scheelite-type CaMoO4 (I41/a, tetragonal), (001) surface, 8.5 Å film / r²SCAN+rVV10 / electron affinity 4.00 eV
LaLuO3 (R-3), (10-11) surface, 9.6 Å film / GGA-PBEsol / electron affinity 1.16 eV
ordered Sn0.25Ge0.75 (P2/m, monoclinic), (100) surface, 6.8 Å film, hydrogen-capped / WC (remark: doubtful: a label or description may not fit the structure that was computed) / electron affinity 4.16 eV
Bi2In3SbTe9 (Cm, monoclinic), two-dimensional structure, 1 layer / r²SCAN+D3(BJ) (remark: doubtful) / electron affinity 4.97 eV